We ran r²SCAN+rVV10 on triclinic C16H24N6O8 [#2] and found that its electrons per atom (filled shells, C 2p) is 2.6, its band centre from the valence band top (filled shells, C 2p) is -4.58 eV, its electrons per atom (filled shells, H 1s) is 0.6, its band centre from the valence band top (filled shells, H 1s) is -5.40 eV, its electrons per atom (filled shells, O 2p) is 4.7 and its band centre from the valence band top (filled shells, O 2p) is -3.04 eV.